Simulation summary

## α-SnSe, under +3.6% shear between [100] and [010]
HSE06+BSE results
median of the energy distribution of optical transitions: 2.877 eV

## BaSnF6 [Fm-3m], -0.8% biaxial strain in the (111) plane
DFT (PBEsol) results
electron band mass: 0.73 m0

## Cu2BaGeS4 [No. 121]
rSCAN results
remark: doubtful
electron band mass: 0.49 m0

## VAg3Sc3Te8 [No. 166]
hybrid DFT (HSE06) results
heat of formation: -0.8 eV/atom

## Mn2CoGe [F-43m], at 12 GPa
DFT (PBEsol) results
mean atomic volume: 11 Å^3/atom

## TlScSe2O8 [No. 164]
DFT-LDA results
remark: doubtful: it includes the strain energy of another functional's geometry
heat of formation: -1.5 eV/atom

## ZrNi2Sb [Fm-3m]
vdW-DF-C09 results
N(E) within ~0.2 eV of EF: 0.368 states/eV per atom
average Fermi velocity: 6.022 10⁵ m/s

## CoSnO3 [R-3], -2% uniaxial strain along [0001]
hybrid DFT (HSE06) results
cell length a: 5.317 Å
unit-cell parameter c: 13.81 Å
ρ: 6.650 g cm⁻³
mean nearest-neighbor separation: 2.033 Å
shortest Co nearest-neighbour distance: 2.054 Å
distance from Co to its farthest first-shell neighbor: 2.230 Å

## Ga4In3Sb4As3 [No. 160]
DFT (r2SCAN) results
calculated bandgap: 0.0 eV

## PbNiRhPrSb [No. 129]
DFT (PBEsol) results
mean atomic volume: 20 Å^3/atom

## In2Au4Ba3 [No. 12], under uniaxial strain of -1.6% in the [010] direction
DFT (r2SCAN) results
cell length a: 12.67 Å
lattice parameter b: 4.736 Å
unit-cell parameter c: 9.695 Å
ρ: 8.940 g cm⁻³
mean nearest-neighbor separation: 3.003 Å
shortest Ba nearest-neighbour distance: 3.312 Å

## NbCsO3 [No. 160]
r2SCAN+D3(BJ)-ATM results
heat of formation: -2.6 eV/atom

## VMgI4 [No. 10]
r2SCAN+rVV10 results
remark: doubtful: it includes the strain energy of another functional's geometry
heat of formation: -1.3 eV/atom

## Ag13In3 [Amm2], +1% uniaxial strain along [100]
hybrid DFT (HSE06) results
mean atomic volume: 19 Å^3/atom

## α-cristobalite GeO2 [No. 92]
MACE-MPA-0 (machine-learned potential) results
heat of formation: -1.8 eV/atom
observed: GeO2 (phase not stated): formation enthalpy = -551 kJ/mol, or -1.9 eV/atom (298 K)

## ZnNi2Sc [No. 123]
hybrid DFT (HSE06) results
remark: without LO-TO splitting
top zone-centre optical mode: 300 cm^-1